Formula & System & Theory & Smallest bond length between O of the adsorbate and Ir of the surface [angstrom] & Largest O-C bond length inside the adsorbate [angstrom] & C–H bond length in the adsorbate [angstrom] & O–H bond length in the adsorbate [angstrom] \\
\hline
HCOOH adsorbed on the (111) face of iridium with an existing adlayer of 1.2 EtCp/nm² & 1.61 nm² cell & rev-vdW-DF2 & 2.23 & 1.30 & 1.10 & 1.03 \\